Calculated properties

[r2SCAN] HfN (space group Fm-3m), dissolved Ru, rich limits set by the pure elements or spontaneous vacancies, ignoring other compounds (remark: this method missed its lab check; this route is in doubt): Q (V_Hf mechanism, equilibrium, Hf-rich, from the most stable site) = 3.64 eV, equilibrium activation energy Q for diffusion via Hf vacancies in the N-rich limit, measured from its lowest-energy site = 2.76 eV